{"compound": "neutral complex [Si(C4H4O5)(OH)2(H2O)] in water", "system": "trigonal bipyramidal, singlet, ligand bound by 1 alcohol O and 1 carboxyl O, protonated at carboxyl O; ligand, in any protonation state: L-malate", "method": "B3LYP-D4/C-PCM with no outer waters", "bond length from Si to the ligand's alcohol O [Å]": 1.665, "Si–O coordination distance for the bound carboxyl group [Å]": 1.767, "bond length R(Si–OH) [Å]": 1.644, "Si–O distance to the aqua ligand [Å]": 2.014}
{"compound": "neutral complex [Si(C3H5O3)(OH)3] in water", "system": "tetrahedral, singlet, ligand bound by 1 alcohol O, protonated at carboxyl O; ligand, in any protonation state: L-lactate", "method": "B3LYP-D4/C-PCM with no outer waters", "bond length from Si to the ligand's alcohol O [Å]": 1.634, "shortest Si–O(hydroxo) bond distance [Å]": 1.632, "longest Si–OH bond [Å]": 1.637}